Computed values

DFT-LDA run on Sn3K8SiO12 [Pm] (remark: doubtful: the cell and its end members may not have kept one structure) finished: energy relative to the composition-weighted average of K2SnO3 and K2SiO3 in their Pnma forms = 30.23 meV/atom
SevenNet-0+D3(BJ) (machine-learned potential) run on K4SnSiO6 [P21/m] finished: energy relative to the composition-weighted average of K2SnO3 and K2SiO3 in their Pnma forms = 39.92 meV/atom